Simulation summary

interstitial H near the interface of amorphous Al2O3 on β-Ga2O3(-201), 4.3 Å into the β-Ga2O3 from interface 1, bonded to 1 O at charge +1, bonded to 2 Ga at charge -1
functional: HSE06
remark: one site in one model; one charge is only metastable; this method missed its lab check
defect transition energy (+1/-1) measured upward from the top of the β-Ga2O3 valence band: 4.37 eV
transition level below conduction band of β-Ga2O3 (+1/-1): -0.17 eV
+1/-1 trap level above the valence band edge of amorphous Al2O3: 3.67 eV
trap depth below the conduction band of amorphous Al2O3, +1/-1 transition: 1.76 eV